{"compound": "SiC", "space_group": "Pbca", "method": "DFT (r2SCAN)", "net spin moment [μ_B/atom]": 0.00}
{"compound": "Cu3Hg2Al2", "space_group": "I4/mmm", "method": "DFT (r2SCAN)", "net spin moment [μ_B/atom]": 0.00}
{"compound": "Li3Ga6N7", "space_group": "R-3m", "method": "hybrid DFT (HSE06)", "net spin moment [μ_B/atom]": 0.00}
{"compound": "tetragonal garnet CaGeO₃", "method": "DFT (r2SCAN)", "net spin moment [μ_B/atom]": 0.00}
{"compound": "Bi₄Fe₈O₁₉", "space_group": "P2/m", "method": "r2SCAN+U", "net spin moment [μ_B/atom]": 0.00}
{"compound": "NaCuO2", "space_group": "Pnnm", "method": "r2SCAN+U", "net spin moment [μ_B/atom]": 0.00}
{"compound": "Lu₂TaS₆", "space_group": "P3̄1m", "method": "r2SCAN+D4", "net spin moment [μ_B/atom]": 0.00}
{"compound": "Nb₂Au", "space_group": "Cmme", "method": "DFT (r2SCAN)", "net spin moment [μ_B/atom]": 0.00}
{"compound": "RaTe", "space_group": "P6₃/mmc", "method": "r2SCAN+rVV10", "net spin moment [μ_B/atom]": 0.00}
{"compound": "YScBr₃", "space_group": "C2/m", "method": "HSE06+D3", "net spin moment [μ_B/atom]": 0.00}
{"compound": "Bi₂SCl₄", "space_group": "P2₁/m", "method": "r2SCAN+rVV10", "net spin moment [μ_B/atom]": 0.00}
{"compound": "Cd₂Zn₂PSeSBr", "space_group": "P2₁", "method": "DFT (r2SCAN)", "net spin moment [μ_B/atom]": 0.00}
{"compound": "CaHf₄O₉", "space_group": "P1̄", "method": "DFT (r2SCAN)", "net spin moment [μ_B/atom]": 0.00}
{"compound": "Ca2PdSn(SO4)6", "space_group": "R3", "method": "HSEsol", "net spin moment [μ_B/atom]": 0.00}
{"compound": "CsSc₄As₂Te₃", "space_group": "P6̄m2", "method": "DFT (r2SCAN)", "net spin moment [μ_B/atom]": 0.00}
{"compound": "RbNa₂Tl₄I₇", "space_group": "I4/mmm", "method": "hybrid DFT (HSE06)", "net spin moment [μ_B/atom]": 0.00}
{"compound": "ReB", "space_group": "P3̄m1", "method": "DFT (r2SCAN)", "net spin moment [μ_B/atom]": 0.00}
{"compound": "Sr₂Pr₂O₅", "space_group": "R3̄m", "method": "DFT (r2SCAN)", "remark": "4f moments left out", "net spin moment [μ_B/atom]": 0.00}
{"compound": "LiHgZnInSe₂S₂", "space_group": "P1", "method": "r2SCAN+rVV10", "net spin moment [μ_B/atom]": 0.00}
{"compound": "Ti₂PbO", "space_group": "P6₃/mmc", "method": "DFT (r2SCAN)", "net spin moment [μ_B/atom]": 0.00}
{"compound": "KSr₁₅MgAl₇Nb₈O₄₆(O₂)", "space_group": "Cm", "method": "DFT (r2SCAN)", "net spin moment [μ_B/atom]": 0.00}
{"compound": "CuGaSi₂P₄", "space_group": "I4̄2m", "method": "DFT (r2SCAN)", "net spin moment [μ_B/atom]": 0.00}
{"compound": "Co₂Ni₈Ge", "space_group": "C2/m", "method": "DFT (r2SCAN)", "net spin moment [μ_B/atom]": 0.75}
{"compound": "ordered Mg₀.₈Hg₀.₂S", "space_group": "I4/m", "method": "r2SCAN+rVV10", "net spin moment [μ_B/atom]": 0.00}